When trigonal GaIn$_3$Te$_4$ (P3m1) (+2% biaxial strain in the (0001) plane, other dimensions held) is calculated with PBE+D3(BJ), the E$_{strain}$ is 5.254 meV/atom and the average in-plane stress (tensile positive) is 1.218 GPa. We ran GGA-PBEsol on orthorhombic SnGe$_2$SiO$_8$ (Cmmm) (-1% uniaxial strain along [100]) and found that its E$_{strain}$ is 1.413 meV/atom and its tension-positive uniaxial stress is -4.204 GPa. We ran PET-MAD-S 1.6 (machine-learned potential) on an isolated sheet of MoTaSe$_4$ (-1.5% uniaxial strain in its plane, at right angles to a shortest lattice vector) and found that its E$_{strain}$ is 1.939 meV/atom and its σ$_{2D}$ (uniaxial, tensile positive) is -1.225 N/m. When tetragonal ZnMgO$_2$ (P$\bar{4}$m2) (+1.2% biaxial strain in the (100) plane) is calculated with GGA-PBE, the E$_{strain}$ is 2.255 meV/atom and the average in-plane stress (tensile positive) is 2.567 GPa. When trigonal YGa$_3$In$_2$N$_6$ (P3m1) (-0.75% biaxial strain in the (0001) plane) is calculated with GGA-PBEsol, the E$_{strain}$ is 1.377 meV/atom and the average in-plane stress (tensile positive) is -2.023 GPa. We ran r2SCAN+rVV10 on hexagonal MoSnS$_4$ (P$\bar{6}$m2) (+2.4% biaxial strain in the (0001) plane, other dimensions held) and found that its E$_{strain}$ is 17.16 meV/atom and its average in-plane stress (tensile positive) is 5.469 GPa. When orthorhombic CoFeMn$_2$ (Pmm2) (-2% uniaxial strain along [001]) is calculated with MACE-MPA-0 (machine-learned potential), the E$_{strain}$ is 3.791 meV/atom and the tension-positive uniaxial stress is -5.751 GPa. When monoclinic AlGaN$_2$ (Cm) (-2% biaxial strain in the (100) plane) is calculated with PET-OMat-S (machine-learned potential), the E$_{strain}$ is 10.42 meV/atom and the average in-plane stress (tensile positive) is -7.625 GPa. We ran PET-OMat-S (machine-learned potential) on monoclinic PtCo$_2$TiSi$_4$ (Pm) (-2% uniaxial strain along [100]) and found that its E$_{strain}$ is 1.823 meV/atom and its tension-positive uniaxial stress is -2.055 GPa. We ran GGA-PBEsol on half-Heusler BiPtY (-4.5% biaxial strain in the (111) plane) and found that its E$_{strain}$ is 59.01 meV/atom and its average in-plane stress (tensile positive) is -8.945 GPa. When wurtzite BeTe (P6$_3$mc) (-0.75% biaxial strain in the (0001) plane) is calculated with RPBE, the E$_{strain}$ is 1.330 meV/atom and the average in-plane stress (tensile positive) is -1.031 GPa. When rhombohedral AgNi (R$\bar{3}$m) (+1.5% uniaxial strain along [0001], other dimensions held) is calculated with EAM (force field), the E$_{strain}$ is 2.002 meV/atom and the tension-positive uniaxial stress is 2.920 GPa. When hexagonal SnC (P6$_3$mc) (-1.6% uniaxial strain along [1-100]) is calculated with GGA-PBE, the E$_{strain}$ is 3.010 meV/atom and the tension-positive uniaxial stress is -3.581 GPa. When Ge3SiO8 (C2/m) (-0.8% uniaxial strain along [100]) is calculated with PBEsol+D3, the E$_{strain}$ is 0.265 meV/atom and the tension-positive uniaxial stress is -1.176 GPa. We ran GFN1-xTB (tight binding) on zinc blende SiGe (-2.25% biaxial strain in the (001) plane, other dimensions held) and found that its E$_{strain}$ is 13.60 meV/atom and its average in-plane stress (tensile positive) is -4.420 GPa. We ran GFN1-xTB (tight binding) on GeSi5N8 (Pm) (+2% biaxial strain in the (001) plane) and found that its E$_{strain}$ is 9.023 meV/atom and its average in-plane stress (tensile positive) is 6.167 GPa. We ran PET-OMAD-S+D3(BJ) (machine-learned potential) on rhombohedral Ba$_2$STe (R$\bar{3}$m) (+0.75% biaxial strain in the (0001) plane) and found that its E$_{strain}$ is 0.656 meV/atom and its average in-plane stress (tensile positive) is 0.397 GPa. We ran HSEsol on monoclinic GaInO$_3$ (Cm) (+2% uniaxial strain along [010], other dimensions held) (remark: doubtful: it includes the strain energy of another functional's geometry) and found that its E$_{strain}$ is 10.78 meV/atom. We ran r²SCAN on orthorhombic TiZrPb$_2$O$_6$ (Pmm2) (-1% biaxial strain in the (010) plane) (remark: doubtful: it includes the strain energy of another functional's geometry) and found that its E$_{strain}$ is -2.063 meV/atom. When rhombohedral AlInO$_3$ (R32) (-1.5% uniaxial strain along [1-100]) is calculated with SevenNet-0 (machine-learned potential), the E$_{strain}$ is 1.695 meV/atom and the tension-positive uniaxial stress is -3.311 GPa. When an isolated sheet of MoWS$_4$ (+3.2% uniaxial strain along a shortest lattice vector) is calculated with r2SCAN+rVV10, the E$_{strain}$ is 12.14 meV/atom and the σ$_{2D}$ (uniaxial, tensile positive) is 4.024 N/m. We ran Stillinger-Weber (force field) on trigonal Zn$_2$SSe (P3m1) (-0.5% biaxial strain in the (0001) plane) and found that its E$_{strain}$ is 0.477 meV/atom and its average in-plane stress (tensile positive) is -0.706 GPa. When an isolated sheet of GaInSe$_2$ (+0.8% uniaxial strain along a shortest lattice vector) is calculated with GGA-PBEsol, the E$_{strain}$ is 0.330 meV/atom and the σ$_{2D}$ (uniaxial, tensile positive) is 0.465 N/m. When cubic perovskite ZrSrO$_3$ (+2% biaxial strain in the (111) plane) is calculated with rigid-ion Morse (force field), the E$_{strain}$ is 9.871 meV/atom and the average in-plane stress (tensile positive) is 5.419 GPa.